Computed values

When BIBO (bismuth triborate) is calculated with optB86b-vdW, the ΔEf is -2.26 eV atom⁻¹.

When ZrCu4Ag [F-43m, no. 216] is calculated with the RPA on formation and cohesion (on PBEsol's orbitals), the atomisation energy per atom within the random phase approximation (RPA) is 3.76 eV atom⁻¹.

We ran GGA-PBE on AgO2 [P42/mnm, no. 136] and found that its shear modulus μ is 45 GPa and its Young's modulus E is 122 GPa.

We ran GGA-PBE on FeSnTe2 [P-1, no. 2] and found that its magnetic moment is 0.00 μ_B/atom.